rhombohedral Rb2LiRh3F12 (rubidium lithium rhodium fluoride) (space group R-3m) by HSE06 hybrid DFT -> calculated bandgap 3.58 eV
Pu(BF4)3 (space group P63/m) by HSE06 hybrid DFT -> calculated bandgap 3.71 eV
rhombohedral intermetallic CuGaSn (space group R-3m) by HSE06 hybrid DFT -> calculated bandgap 0.00 eV
monoclinic SrCuInS3 (strontium copper indium sulfide) (space group P2_1/m) by HSE06 hybrid DFT -> calculated bandgap 1.67 eV